formula; symmetry; system; method; remark; result
Hf2InN; P63/mmc; interstitial S; r2SCAN meta-GGA; with one N atom pushed out of its site; excess volume of the cell with one added S atom over the pristine cell 24.3 Å^3
triclinic ordered Hf0.75Zr0.25O2; P1, no. 1; -; r2SCAN+rVV10; -; formation energy from the elements -3.83 eV per atom
(001) tetragonal Mg36Ir17Ag surface; P4/mmm, no. 123; -; r2SCAN meta-GGA; -; γ_surf 0.60 J/m²
orthorhombic Lu2Mo3O12; Pbcn, no. 60; B at an interstitial site; r2SCAN meta-GGA; -; "E_bind (single B interstitial) -1.02 eV; excess volume of the cell with one added B atom over the pristine cell 8.0 Å^3; Δμ_tot of the cell upon incorporation of a single B atom 1 μB"
tetragonal MnNi15Al4; P4/mmm, no. 123; -; r2SCAN meta-GGA; -; net magnetization 0.46 μ_B/atom
(100) monoclinic Mg2MnNb2O8 surface; C2/c, no. 15; -; the study of adsorption in HSE06 (starting from r2SCAN's structures); -; energy of adsorption of OH from the Heyd–Scuseria–Ernzerhof (HSE06) functional 0.44 eV
hexagonal Mn3Sn2Ge; P6/mmm, no. 191; Ne at an interstitial site; r2SCAN meta-GGA; -; "E_bind (single Ne interstitial) -1.41 eV; excess volume of the cell with one added Ne atom over the pristine cell 7.0 Å^3; Δμ_tot of the cell upon incorporation of a single Ne atom 0.81 μB"
(001) tetragonal Y5AsTe4 surface; I4/mmm, no. 139; -; r2SCAN meta-GGA; -; adsorption energy of intact H2O (r²SCAN) -0.63 eV